Simulation summary

IrO2 (P42/mnm) (-1.5% uniaxial strain along [001]) was studied in HSEsol+SOC, where its DOS within ~0.2 eV of E_F equals 0.235 states/eV per atom. Within r2SCAN+D3(BJ), NiTe (R-3m) is found to have a DOS within ~0.2 eV of E_F of 0.657 states/eV per atom and an average Fermi velocity of 5.179 10⁵ m/s. Within r2SCAN, V5Ni (Cmmm) (under an applied pressure of 3 GPa) is found to have a DOS within ~0.2 eV of E_F of 1.155 states/eV per atom. TiVNi6 (Cmmm) was studied in HISS, where its DOS within ~0.2 eV of E_F equals 0.303 states/eV per atom. Within optB88-vdW, W3Ti (Ama2) (remark: doubtful) is found to have a DOS within ~0.2 eV of E_F of 0.919 states/eV per atom. Cu3Ti (Fm-3m) was studied in N12-SX, where its DOS within ~0.2 eV of E_F equals 0.555 states/eV per atom and its average Fermi velocity equals 4.456 10⁵ m/s. Ca2Pt2Ga (Immm) was studied in AM05, where its DOS within ~0.2 eV of E_F equals 0.423 states/eV per atom. La2PtSi3 (Imm2) was studied in HISS, where its DOS within ~0.2 eV of E_F equals 0.330 states/eV per atom.